1. C1 Ti2 (I4_1/amd, #141), gallium on the titanium site (Ga_Ti), site fraction 1/16: MS1 density of states within about 0.4 eV of the Fermi energy 0.543 states/eV per atom
2. B2 Ba1 Ir1 Rh1 (I-4m2, #119), sulfur on the boron site (S_B), site fraction 1/10: DFT-HSE06 substitution energy E_sub -0.33 eV